DFT results

Au3AsSe4 [P-43m]; LDA+SOC; average DOS within approximately ±0.2 eV of the Fermi level 0.542 states/eV per atom
Al4BAs3Bi2 [R3m]; N12; average DOS within approximately ±0.2 eV of the Fermi level 0.062 states/eV per atom
PtTe5 [Cmmm], at 1.5 GPa; WC; average DOS within approximately ±0.2 eV of the Fermi level 0.331 states/eV per atom
SrRuIrSi2 [I-4m2, no. 119]; DFT (r2SCAN); average DOS within approximately ±0.2 eV of the Fermi level 0.419 states/eV per atom; direction-averaged Drude plasma frequency 3.960 eV; intraband plasma energy for polarisation parallel to the basal plane 3.452 eV; Drude plasma energy ħω_p along the c axis 4.817 eV; (ρλ)_avg over directions 16.87 10⁻¹⁶ Ω m²; ρλ perpendicular to the c-axis 21.18 10⁻¹⁶ Ω m²
ScAg2Ga [P4/mmm, no. 123]; optB88-vdW; average DOS within approximately ±0.2 eV of the Fermi level 0.492 states/eV per atom; mean Fermi speed 4.866 10⁵ m/s
NbFe4Pd [F-43m]; WC; average DOS within approximately ±0.2 eV of the Fermi level 1.077 states/eV per atom; spin polarisation in the vicinity of the Fermi level -37.98 %; maximum site-projected spin moment 1.917 Bohr magnetons
YAu [Cmcm, no. 63]; hybrid DFT (HSE06); average DOS within approximately ±0.2 eV of the Fermi level 0.650 states/eV per atom; mean Fermi speed 4.023 10⁵ m/s
SrCo2Pb2 [I4/mmm, no. 139]; hybrid DFT (HSE06); average DOS within approximately ±0.2 eV of the Fermi level 0.244 states/eV per atom; shear modulus (VRH average) 36.11 GPa; VRH Young's modulus 91.89 GPa; C11 125.9 GPa; C12 28.62 GPa; C13 47.79 GPa
NbSi2C3 [I-4m2, no. 119]; DFT (PBEsol); average DOS within approximately ±0.2 eV of the Fermi level 0.448 states/eV per atom; shear modulus (VRH average) 77.57 GPa; VRH Young's modulus 206.8 GPa; C11 384.3 GPa; C12 73.00 GPa; C13 157.0 GPa
V4CrNi [P4/mmm, no. 123]; DFT (LDA); average DOS within approximately ±0.2 eV of the Fermi level 1.204 states/eV per atom
Hf2GaSi3 [R-3m, no. 166], fixed Hf2GaAl3 cell; DFT (r2SCAN); average DOS within approximately ±0.2 eV of the Fermi level 0.545 states/eV per atom; direction-averaged Drude plasma frequency 5.194 eV; intraband plasma energy for polarisation parallel to the basal plane 5.460 eV; Drude plasma energy ħω_p along the c axis 4.619 eV; (ρλ)_avg over directions 11.23 10⁻¹⁶ Ω m²; ρλ perpendicular to the c-axis 10.28 10⁻¹⁶ Ω m²
V6PtIn [Pm-3, no. 200]; r2SCAN+D3(BJ) (remark: doubtful: the average over energy may be far from the value at the Fermi level itself, and can even change the other way); average DOS within approximately ±0.2 eV of the Fermi level 1.223 states/eV per atom
ScGeSe3 [Cmc21, no. 36], biaxially strained by +0.5% in the (010) plane; rVV10; average DOS within approximately ±0.2 eV of the Fermi level 0.338 states/eV per atom; ΔE vs. the undeformed cell 0.383 meV per atom; average in-plane stress (tensile positive) 0.489 GPa
Ga2PN [P4/mmm, no. 123], biaxially strained by +1.2% in the (001) plane; OFR2; average DOS within approximately ±0.2 eV of the Fermi level 0.453 states/eV per atom; mean Fermi speed 5.155 10⁵ m/s; ΔE vs. the undeformed cell 2.864 meV per atom; average in-plane stress (tensile positive) 2.998 GPa
HfVSe2Te2 [P-6m2, no. 187], fixed HfMoSe2Te2 cell; r2SCAN+rVV10; average DOS within approximately ±0.2 eV of the Fermi level 0.428 states/eV per atom; spin polarisation in the vicinity of the Fermi level 28.06 %; maximum site-projected spin moment 1.373 Bohr magnetons
BaCuAgSnGe [Imm2, no. 44]; hybrid DFT (HSE06); average DOS within approximately ±0.2 eV of the Fermi level 0.314 states/eV per atom
ordered Hf0.5Ti0.5B2 [Immm, no. 71]; DFT (PBEsol); average DOS within approximately ±0.2 eV of the Fermi level 0.128 states/eV per atom; shear modulus (VRH average) 257.9 GPa; VRH Young's modulus 581.8 GPa; direction-averaged Drude plasma frequency 4.078 eV; (ρλ)_avg over directions 21.97 10⁻¹⁶ Ω m²; Poisson's ratio (Voigt–Reuss–Hill average) 0.128
Ti4AuC2Sb [P-6m2, no. 187]; vdW-DF2; average DOS within approximately ±0.2 eV of the Fermi level 0.836 states/eV per atom
BaPdInSi2 [I4mm]; hybrid DFT (HSE06); average DOS within approximately ±0.2 eV of the Fermi level 0.287 states/eV per atom
CaCuRuGe2 [I-4m2, no. 119]; HSE12; average DOS within approximately ±0.2 eV of the Fermi level 0.438 states/eV per atom
AlB2-type ScB2 [P6/mmm, no. 191]; DFT (LDA); average DOS within approximately ±0.2 eV of the Fermi level 0.310 states/eV per atom; mean Fermi speed 5.979 10⁵ m/s
ScZr4NbSi4 [P4/m]; HISS+SOC; average DOS within approximately ±0.2 eV of the Fermi level 0.507 states/eV per atom
AlCoB [P4/nmm]; hybrid DFT (HSE06); average DOS within approximately ±0.2 eV of the Fermi level 0.268 states/eV per atom
AlAuOSe [Cmme]; DFT (PBEsol); average DOS within approximately ±0.2 eV of the Fermi level 0.164 states/eV per atom